DFT results

amorphous SiO₂ with 4.1 OH/nm², dimethylbis(methylcyclopentadienyl)hafnium adsorbed on a full inhibitor layer of acetic acid (bound by AcOH + OH* → C2H3O2* + H2O; 3.4 per nm²), less one molecule per cell,, slab cell with a surface area of 1.45 nm² / HSE06-D3(BJ)//r²SCAN+rVV10 (remark: not checked against measurements; one patch of a glass that a learned potential made; the slab has a lower form) / molecular E_ads, negative for exothermic adsorption -0.85 eV